Computed values

According to HSE06 on r²SCAN geometries, an O atom (bonded to 1 In, 2 Ga and 1 Zn; 2.81 Å from the defect) at an O vacancy holding one H (charge -1; as H on metal; the missing O was bonded to 1 In, 1 Ga and 1 Zn; nearest metals Ga at 1.7 Å, Zn at 1.7 Å, In at 2.4 Å, Ga at 2.6 Å and In at 2.9 Å) in amorphous InGaZnO4 (remark: such values missed their lab check; a learned potential made the glass; it may ionize in a larger cell; metals trap two of the electrons, and in HSE06 such forms are almost never as stable as charge +1; the sign means little, as η is near 1) has a ¹⁷O QCC (C_Q) of 3.48 MHz.

At the LAK on r²SCAN geometries level, an O atom (bonded to 4 In; 3.61 Å from the defect) at interstitial H (charge -1; as a hydroxyl; nearest metals In at 2.7 Å, In at 2.8 Å, In at 2.8 Å, In at 3.0 Å and In at 3.0 Å) in amorphous In-Ga-Zn oxide (In:Ga:Zn = 10:1:1) (remark: such values missed their lab check; a learned potential made the glass; metals trap two of the electrons, and in HSE06 such forms are almost never as stable as charge +1; includes a lasting rearrangement of the glass) shows a ¹⁷O QCC (C_Q) of -1.54 MHz.

According to LAK on r²SCAN geometries, an O atom (bonded to 1 In and 3 Zn; 3.52 Å from the defect) at an O vacancy with one H 2.1 Å away (charge -1; as H on metal; the missing O was bonded to 2 In and 2 Zn; the metals nearest to the vacant site are Zn at 1.7 Å, In at 2.0 Å, Zn at 2.3 Å, In at 2.6 Å and Zn at 2.6 Å) in amorphous In-Zn oxide (In:Zn = 1:3) (remark: such values missed their lab check; a learned potential made the glass; it may ionize in a larger cell; metals trap two of the electrons, and in HSE06 such forms are almost never as stable as charge +1) has a ¹⁷O QCC (C_Q) of -2.58 MHz.

At the r2SCAN level, an O atom (bonded to 2 Ga and 1 Zn; 3.37 Å from the defect) at interstitial H (charge +1; as a hydroxyl; nearest metals Zn at 2.3 Å, Ga at 2.6 Å, Ga at 2.6 Å, Zn at 2.6 Å and Zn at 2.7 Å) in Ga-Zn-O in the amorphous phase (Ga:Zn at. ratio 1:1) (remark: such values missed their lab check; a learned potential made the glass) shows a ¹⁷O QCC (C_Q) of 4.49 MHz and an asymmetry ηQ of the quadrupole coupling tensor of 0.61.

According to LAK on r²SCAN geometries, an O atom (bonded to 1 In and 1 Ga; 2.79 Å from the defect) at an O vacancy holding one H (charge +1; as H on metal; the missing O was bonded to 4 Ga; nearest metals Ga at 1.9 Å, Ga at 2.2 Å, Ga at 2.3 Å, Ga at 2.5 Å and Ga at 3.3 Å) in In-Ga-O in the amorphous phase (In:Ga at. ratio 1:5) (remark: such values missed their lab check; a learned potential made the glass) has a ¹⁷O QCC (C_Q) of 4.95 MHz.

According to LAK on r²SCAN geometries, an O atom (bonded to 1 Ga and 3 Zn; to 1 Ga and 2 Zn without the defect; 2.97 Å from the defect) at an O vacancy (charge 0; the missing O was bonded to 1 Ga and 2 Zn; nearest metals Zn at 1.3 Å, Ga at 1.6 Å, Zn at 1.7 Å, Zn at 3.4 Å and Ga at 3.5 Å) in Ga-Zn-O in the amorphous phase (Ga:Zn at. ratio 1:2) (remark: such values missed their lab check; a learned potential made the glass) has a ¹⁷O QCC (C_Q) of -3.12 MHz.

According to r2SCAN, an O atom (bonded to 1 In and 2 Ga; to 2 In and 2 Ga without the defect; 2.61 Å from the defect) at interstitial H (charge -1; as a hydroxyl; nearest metals In at 2.6 Å, In at 2.6 Å, In at 2.6 Å, Ga at 2.8 Å and In at 2.9 Å) in In-Ga-O in the amorphous phase (In:Ga at. ratio 2:1) (remark: such values missed their lab check; a learned potential made the glass; it may ionize in a larger cell; metals trap two of the electrons, and in HSE06 such forms are almost never as stable as charge +1) has a ¹⁷O QCC (C_Q) of 5.15 MHz and an asymmetry ηQ of the quadrupole coupling tensor of 0.24.

At the r2SCAN level, an O atom (neighbours Zn at 1.93 Å (which has 4 O), In at 2.16 Å (6 O), In at 2.21 Å (5 O), In at 2.23 Å (5 O); 2.73 Å from the defect) at an O vacancy holding one H (charge +1; as H on metal; the missing O was bonded to 2 In and 2 Zn; nearest metals Zn at 1.9 Å, In at 2.1 Å, Zn at 2.6 Å, In at 3.0 Å and In at 3.6 Å) in In-Zn-O in the amorphous phase (In:Zn at. ratio 1:1) (remark: such values missed their lab check; a learned potential made the glass) shows a ¹⁷O QCC (C_Q) of -1.55 MHz and an asymmetry ηQ of the quadrupole coupling tensor of 0.67.

At the r²SCAN with semicore states level, an O atom (bonded to 3 In and 1 Zn at 2.07 to 2.20 Å) in amorphous phase of In-Ga-Zn-O with 3:2:1 cation stoichiometry (defect-free, melt-quenched sample 6) (remark: such values missed their lab check; a learned potential made the glass) shows a ¹⁷O QCC (C_Q) of 2.05 MHz.

At the LAK on r²SCAN geometries level, an O atom (bonded to 3 Ga at 1.85 to 1.87 Å) in amorphous Ga-Zn oxide (Ga:Zn = 5:1) (defect-free, quenched sample 6) (remark: such values missed their lab check; a learned potential made the glass) shows a ¹⁷O QCC (C_Q) of 4.28 MHz.

According to r2SCAN, an O atom (bonded to 3 Ga; 3.66 Å from the defect) at interstitial H (charge +1; as a hydroxyl; nearest metals Ga at 2.4 Å, Ga at 2.4 Å, Ga at 2.8 Å, Zn at 2.9 Å and Ga at 3.0 Å) in amorphous phase of In-Ga-Zn-O with 1:4:1 cation stoichiometry (remark: such values missed their lab check; a learned potential made the glass) has a ¹⁷O QCC (C_Q) of 5.08 MHz and an asymmetry ηQ of the quadrupole coupling tensor of 0.46.

According to LAK on r²SCAN geometries, an O atom (bonded to 2 In and 2 Ga; to 1 In and 2 Ga without the defect; 2.87 Å from the defect) at interstitial H (charge -1; as a hydroxyl; nearest metals Ga at 2.3 Å, In at 2.5 Å, In at 2.5 Å, In at 2.8 Å and Ga at 3.1 Å) in In-Ga-O in the amorphous phase (In:Ga at. ratio 1:2) (remark: such values missed their lab check; a learned potential made the glass; metals trap two of the electrons, and in HSE06 such forms are almost never as stable as charge +1; includes a lasting rearrangement of the glass) has a ¹⁷O QCC (C_Q) of -2.32 MHz.